Calculated properties

## an O vacancy near the interface of Hf0.5Zr0.5O2/SiO2 on Si(001), 3.6 Å into the amorphous Hf0.5Zr0.5O2 from interface 2, the first interface of SiO2 with Hf0.5Zr0.5O2, at a site bonded to 1 Hf + 3 Zr
r²SCAN results
remark: one site in one model; a metastable level in HSE06; the glass itself may hold the carrier; a nearby site is lower; a lower state of another sort isn't counted; the same calculation in HSE06 missed its lab check
transition level above valence band of Si (+1/0): 0.40 eV